Crystal; Space group; System; Method; Remark; Result; expt.
LaYZnGaGeAsO2; #160; -; HSE06; -; "smallest HSE06 direct gap between the first and second conduction bands near the band edge (up to 5 eV) 0.60 eV; limited electron density-of-states effective mass (HSE06) 1.36 mₑ"; -
ThPt2CdBi2; I-42d; -; r2SCAN+rVV10; -; average volume per atom 25.4 Å^3/atom; -
Ba4InSb3O12; P4/mmm; -; r2SCAN+rVV10; -; "density ρ 6.92 g/cm^3; energy relative to the most stable decomposition products 13 meV atom⁻¹; atomization energy per atom 5.07 eV/atom"; -
RbK3Hg4Sb4Te10Se2; #6; temperature: 300; r2SCAN; -; lattice thermal conductivity along the c axis at 300 K (BTE, r2SCAN) 0.24 W/(m K); -
TaWSi4; #129; (103) face; r2SCAN; -; WF 4.83 eV; -
PtAg3; #221; element: Pt; r2SCAN, with a core hole; -; "mean Pt 4f7/2 BE (with core hole) 70.45 eV; ΔEB of Pt 4f7/2 (max − min over sites) 0.00 eV"; -
LiBO2; Pca21; -; r2SCAN; -; formation energy -2.56 eV/atom; LiBO2 (P21/c): formation enthalpy = -1032.2 kJ/mol, or -2.6745 eV/atom (298.15 K)
(NO)(BF4); #62; -; BSE on r2SCAN; -; "O K-edge linear dichroism 14.40 Mb; BSE core-exciton binding energy of the first O K-edge peak 7.7 eV"; -
RbMoO3; #221; -; r2SCAN; the magnetic order is undecided; magnetic moment per atom 0.03 Bohr magnetons per atom; -
Hg5Bi2; #166; -; r2SCAN+D4, from the Fermi surface; -; mean plasma frequency 6.42 eV; -
Ga2Si2O7; #15; -; r2SCAN; -; "density ρ 4.21 g/cm^3; energy relative to the most stable decomposition products 27 meV atom⁻¹; atomization energy per atom 5.74 eV/atom"; -
Hf2SnB2; R-3m; -; rev-vdW-DF2; -; magnetic moment per atom 0.00 Bohr magnetons per atom; -
TaNb2Mo3; P-3m1; -; r2SCAN; -; "density ρ 10.87 g/cm^3; energy relative to the most stable decomposition products 3 meV atom⁻¹; atomization energy per atom 6.44 eV/atom; DOS at the Fermi level 0.54 per eV per atom"; -
KNa3Ca2Si2S8; P2; temperature: 300; Boltzmann equation in r2SCAN; -; "r²SCAN-calculated mean κph at 300 K 0.79 W/(m K); smallest principal value of the lattice thermal conductivity tensor at 300 K from the Boltzmann transport equation with r²SCAN 0.48 W/(m K); ratio of maximum to minimum directional lattice thermal conductivity at 300 K from the Boltzmann transport equation with the r2SCAN functional 2.13; r2SCAN Boltzmann-equation mean phonon linewidth relative to frequency at 300 K 7.11 %; relative coherence contribution to the lattice thermal conductivity at 300 K (BTE, r2SCAN) 42.61 %"; -
CsKTiMoN4; Pca21; temperature: 300; Boltzmann equation in PET-MAD, on a structure that the potential relaxed and DFT didn't; -; "average phonon thermal conductivity at 300 K from Boltzmann transport with an ML potential 1.35 W/(m K); MLIP-BTE lattice thermal conductivity κL in the best-conducting direction at 300 K 1.38 W/(m K); lattice contribution to the thermal conductivity at 300 K, minimized over direction (Boltzmann equation, ML interatomic potential) 1.31 W/(m K); ratio of κL along the most conductive direction to that along the least conductive at 300 K (Boltzmann transport, ML interatomic potential) 1.06; orientation-averaged phonon thermal conductivity at 300 K excluding phonon-isotope scattering (BTE with MLIP force constants) 1.35 W/(m K); phonon ⟨Γ/ω⟩ at 300 K (MLIP, BTE) 5.32 %"; -
Lu2GeI2; #166; temperature: 900, bands: hse06, carriers: electrons, doping: 19; AMSET without the carriers' screening of phonons (r2SCAN's bands fitted to HSE06's, with spin-orbit coupling); -; "AMSET-calculated electron mobility μe at 900 K 20 cm²/Vs; electron drift mobility along the second-best axis at T = 900 K from AMSET 30 cm²/Vs; Fröhlich scattering fraction for electrons in the impurity-free crystal at 900 K 95 %; intrinsic electron–polar-phonon scattering rate at 900 K 211.8 per ps; AMSET-calculated mobility at 900 K for an electron concentration of 10¹⁹ cm⁻³ 19 cm²/Vs; electron conductivity σn at 900 K (10¹⁹ electrons/cm³, AMSET) 49 S/cm"; -